Simulation summary

ordered InSbTe0.5S2.5 (Cm) by rVV10 => highest zone-centre vibration of the computed cell 270.6 cm⁻¹, energy of mixing from InSbS3 and InSbTe3 in the P3m1 structure 48.49 meV/atom
Cr4Fe5 (I4/mmm) by PBEsol+DMFT => largest lasting moment of a d shell in the paramagnet 1.826 μB, largest instantaneous moment of a d shell 2.352 μB